DFT-r2SCAN gives BeIr₂Ru₂Si₂ (Pnma, No. 62) a signed distance to the hull of all other phases (positive above) of 54 meV atom⁻¹, an E_coh of 6.29 eV/atom and a DOS at the Fermi level of 0.43 per eV per atom.
HSE06, on the structure from r2SCAN+U, of the electrons alone, at long wavelengths predicts that O₄TaV (I4₁md, No. 109) has a refraction index of 2.253 and a birefringence of 0.042.
r2SCAN+rVV10 gives In4S5 (I4/m) a rigidity modulus of 34 GPa and an E of 87 GPa.
DD-RSH-CAM with spin-orbit coupling gives GeSi₂ (I-4m2, No. 119) a calculated VBM–CBM gap of 0.95 eV.
r2SCAN+rVV10 gives BrCl₃F₄O₈Sb₈ (P1, No. 1) a rigidity modulus of 11 GPa and an E of 30 GPa.
r2SCAN+rVV10 gives MgGa2Te2Se2 (C2) a net magnetization of 0.00 μB per atom.
HSE06 with spin-orbit coupling where it matters, averaged at 300 K, over all directions predicts that S₈WZr₃ (P312, No. 149) (carriers: holes) has a HSE06 mean hole effective mass m_h* of 0.55 m0.
r2SCAN+rVV10 predicts that Hg₉Po₄Se₅ (I-4m2, No. 119) has a mean atomic volume of 32.8 Å^3/atom.
DFT-r2SCAN gives Sc6SeS4 (C2/m) a ratio of the second-largest to the largest principal plasma energy of 0.91, an integrated solar absorptance A_sol of an optically flat surface of 38 %, a visible light transmittance of a film 10 nm thick of 49 %, a plasmonic quality factor −ε_1/ε_2 at 633 nm of 1.00, a reflectance R at λ = 633 nm of 66 % and a difference in reflectivity between polarization directions at a wavelength of 633 nm of 5 points.
HSE06 with spin-orbit coupling where it matters, over all directions predicts that Mg4Se3S (R-3m) has a m_e* of 0.31 m0.
r2SCAN+rVV10 gives BaSe₂ (I4/mcm, No. 140) a net magnetization of 0.00 μB per atom.
DFT-r2SCAN gives NaTaW2Si6N12 (P-62m) a bulk modulus B of 119 GPa.